Simulation summary

Formula; Space group; Case; Functional; Remark; Surface energy [J/m2]
CaLa2C(0001); No. 164; -; DFT-r2SCAN; -; 0.5
ordered Bi2Te1.5S1.5(11-20); No. 160; -; r2SCAN+rVV10; -; 0.6
orthorhombic MgGeN2; Pna21; (110) surface; r2SCAN+rVV10; may be polar; 2.3
skutterudite Sn3Ir2S3(0001); -; -; DFT-r2SCAN; -; 1.1
Ti4NbCo5; P4/mmm; (111) surface; DFT-r2SCAN; -; 2.5
KLaTe2(10-17); No. 166; -; r2SCAN+rVV10; -; 0.4
Hf5Al3C(21-32); No. 193; -; DFT-r2SCAN; -; 2.1
orthorhombic SrZrO3(121); No. 62; -; r2SCAN+rVV10; -; 1.5
La3AsO(111); No. 221; -; r2SCAN+rVV10; -; 0.9
MgPt7Ge2(001); No. 139; -; DFT-r2SCAN; -; 1.4
NaP4N7(001); No. 15; -; DFT-r2SCAN; -; 1.4
Li4Nb3TeO12; P1; (1-10) surface; DFT-r2SCAN; perhaps lowered by a distortion; 0.7
monoclinic double perovskite Sr2ScNbO6(010); -; -; DFT-r2SCAN; -; 1.3
Rh2TeO6(211); No. 136; -; r2SCAN+U; -; 1.4
Si2Se(010); No. 63; -; r2SCAN+D4; -; 0.1
ordered YMg0.5Zn1.5(10-13); No. 164; -; DFT-r2SCAN; -; 1.2
TaZn2Al(001); No. 123; -; DFT-r2SCAN; -; 2.0
Ag2ZnSiS4; I-4; (101) surface; DFT-r2SCAN; -; 0.4
La2Rh2Sn(201); No. 127; -; DFT-r2SCAN; -; 0.9
Cu4CdZnSn2S8(001); No. 111; -; DFT-r2SCAN; -; 0.4
PrCrSe3(101); No. 62; -; r2SCAN+rVV10; -; 0.8
CdPo(331); No. 216; -; r2SCAN+rVV10; -; 0.4
Cu5Si2(191); No. 63; -; r2SCAN+rVV10; -; 1.2
ordered In0.75Ga0.25Sb(210); No. 215; -; r2SCAN+rVV10; -; 0.7
Sc3AuO(100); No. 74; -; DFT-r2SCAN; -; 1.6
ordered In0.75Al0.25P(100); No. 215; -; DFT-r2SCAN; -; 1.0
TbAu2Si2; I4/mmm; (101) surface; DFT-r2SCAN; -; 1.1
MgNiTe2(20-21); No. 164; -; DFT-r2SCAN; -; 0.5
RbAu3In4(101); No. 123; -; DFT-r2SCAN; -; 0.5
Hf4CuSi4(114); No. 12; -; DFT-r2SCAN; -; 1.8
La4Rh3Au(110); No. 25; -; DFT-r2SCAN; -; 0.8
Ag3NSeO3(10-11); No. 161; -; r2SCAN+rVV10; -; 0.7